r2SCAN+D4 run on CdI2-type GeI2 finished: heat of formation = -0.31 eV atom⁻¹; vs experimental value: formation enthalpy = -92 kJ/mol, or -0.318 eV/atom (298 K)
r2SCAN+rVV10 run on SiP2OF2 (space group P1) finished: crystallographic density Dx = 2.42 g cm⁻³, energy above the convex hull of competing phases = 22 meV/atom, atomization energy per atom = 4.93 eV atom⁻¹
r2SCAN meta-GGA run on Bi2Ca3 (space group P-3m1) finished: magnetization M = 0.00 μ_B/atom
r2SCAN meta-GGA run on Na5As2H (space group I4_1md) finished: V/N = 22.0 A^3/atom
DFT-LDA run on SnCdP2 (space group Pmc2_1) finished: magnetization M = 0.00 μ_B/atom
r2SCAN meta-GGA run on ScNi2Si3 (space group I4/mmm) finished: fraction of incident solar radiation absorbed by a flat surface = 46 %, LSPR quality factor −ε′/ε″ (λ = 633 nm) = 0.00, reflectance at 633 nm = 51 %, visible light transmittance of a film 10 nm thick = 28 %, ΔR between polarizations at 633 nm = 12 points, ratio of the second-largest to the largest principal plasma energy = 1
r2SCAN meta-GGA run on LuCaSe2 (space group I4_1/amd) finished: heat of formation = -2.02 eV atom⁻¹
r2SCAN with independent particles and rev-vdW-DF2's gap, where absorption reaches 1 per μm run on thiogallate-type Al2CdSe4 finished: photon energy at α = 1 × 10⁴ cm⁻¹ = 2.04 eV
r2SCAN meta-GGA run on Os2RbP2 (space group I4/mmm) finished: V/N = 21.4 A^3/atom
r2SCAN+rVV10 run on CoAgK2F6 (space group R-3) finished: magnetization M = 0.00 μ_B/atom
r2SCAN meta-GGA run on CuLi6Si2 (space group P-3m1) finished: crystallographic density Dx = 2.14 g cm⁻³, energy above the convex hull of competing phases = 150 meV/atom, atomization energy per atom = 2.64 eV atom⁻¹, electronic density of states at the Fermi level N(EF) = 0.24 per eV per atom
r2SCAN meta-GGA run on Pb5Sc6 (space group Ibam) finished: V/N = 24.6 A^3/atom
HSE06 hybrid DFT run on Ga2Se5 (space group I4/m) finished: calculated smallest direct gap = 2.36 eV
r2SCAN, from the optical spectrum run on ThBaTe2 (space group P6_3/mmc) finished: intraband plasma frequency = 2.57 eV
r2SCAN meta-GGA run on AlLaCaO4 (space group I4mm) finished: V/N = 12.1 A^3/atom
DFT (PBEsol) run on TiYO3Cl (space group C2/m) finished: magnetization M = 0.00 μ_B/atom
r2SCAN+rVV10 run on Sn2WO6 (space group P3) finished: V/N = 14.2 A^3/atom
r2SCAN+rVV10 run on ordered In0.5Ga0.5S (space group Pmn2_1) finished: total (electronic + ionic) dielectric constant = 13.7
anisotropic Eliashberg theory in PBEsol run on CuAs (space group P63/mmc) finished: Tc obtained by solving the anisotropic Eliashberg equations = 3.6 K
r2SCAN meta-GGA run on BePt (space group P4/mmm) finished: lowest principal value of ρe-ph at 300 K from the r2SCAN functional = 5.02 micro-ohm cm, ρ_max/ρ_min over crystal directions in r2SCAN = 1.26, phonon contribution to the resistivity at 77 K (Ziman formula, r2SCAN meta-GGA) = 0.99 micro-ohm cm, r2SCAN phonon-limited TCR at 300 K = 0.384 % per K, r2SCAN Drude scattering time τ at 300 K = 15.8 fs, Drude plasma frequency calculated with r2SCAN = 7.29 eV
r2SCAN meta-GGA run on CuHfSiAs (space group P4/nmm) finished: 300 K resistivity of 8-nm-wide square nanowires calculated with the r²SCAN functional = 44.0 micro-ohm cm
PBEsol, Reuss's bound at 300 K run on D022 Al3Ti finished: Reuss lower bound on the bulk modulus at T = 300 K from GGA-PBEsol = 107 GPa; vs experimental value: bulk modulus = 105.6 GPa (tI8, polycrystal, average of single-crystal constants)
r2SCAN+D4, averaged at 300 K run on BiLiS2 (space group Fd-3m) finished: average hole effective mass = 1.49 mₑ
r2SCAN+rVV10 run on CuAlSn2P4 (space group I-42m) finished: calculated band gap = 0.65 eV
r2SCAN meta-GGA run on Hf2Rb2O5 (space group C2/m) finished: ε∞ = 2.98, lowest optical phonon frequency ω_opt(Γ) = -43 cm-1, highest phonon frequency at Γ with the non-analytical term correction = 833 cm-1
r2SCAN meta-GGA run on BiAcTe (space group Pnma) finished: magnetization M = 0.00 μ_B/atom
DFT (PBEsol) run on Al2YGe2 (space group P-3m1) finished: ρ(300 K) = 16.4 micro-ohm cm
PBEsol, for the best-conducting or the mean polarisation run on Hf2CaN3 (space group P6_3/mmc), wavelength: 633, thickness: 10 finished: energy of the lowest-lying plasmon mode for the most conducting or the mean polarization = 1.81 eV
r2SCAN meta-GGA run on VCuO3 (space group R3c) finished: V/N = 9.9 A^3/atom
r2SCAN meta-GGA run on TmPt2Al (space group P63/mmc) (remark: 4f levels left out) finished: calculated band gap = 0.00 eV
r2SCAN+rVV10 run on KTiNi5Te2 (space group P4/mmm) finished: calculated band gap = 0.00 eV
rev-vdW-DF2 run on CsSb4O6Cl (space group P6/mmm) finished: heat of formation = -1.45 eV atom⁻¹